ordered Mg<sub>0.25</sub>Hg<sub>0.5</sub>Cd<sub>0.25</sub>Se (I-42m, tetragonal); r²SCAN+rVV10; elongation of the Wulff polyhedron 1; degree of flatness of the equilibrium particle shape 1.523; Wulff area ratio A<sub>hkl</sub>/A<sub>total</sub> for the dominant form 38 %; average surface energy γ<sub>avg</sub> of the Wulff particle 0.38 J/m2; formation energy of a 5 nm nanoparticle -0.558 eV per atom; degree of sphericity of the equilibrium crystal habit 0.87